amorphous InGaZnO4, Zn atom (bonded to 4 O and 1 H; to 4 O without the defect; 1.79 Å from the defect) at interstitial H (charge -1; as H on metal; nearest metals Zn at 1.7 Å, Zn at 1.8 Å, In at 2.2 Å, Zn at 2.5 Å and In at 3.2 Å)
functional: LAK on r2SCAN geometries
remark: such values missed their lab check; a learned potential made the glass; usually not the lowest form at this charge
⁶⁷Zn C_Q: 12.2 MHz

amorphous oxide with a metal composition of In:Ga:Zn = 5:1:6, Zn atom (neighbours O at 1.90, 1.91 and 1.95 Å; H at 1.69 Å; nearest metal Zn at 2.96 Å; 1.69 Å from the defect) at an O vacancy holding one H (charge +1; as H on metal; the missing O was bonded to 2 In and 2 Zn; nearest metals Zn at 1.9 Å, In at 2.0 Å, In at 2.2 Å, Zn at 2.4 Å and Zn at 3.0 Å)
functional: r2SCAN
remark: such values missed their lab check; a learned potential made the glass
⁶⁷Zn C_Q: 17.1 MHz
asymmetry parameter η of the electric field gradient tensor: 0.62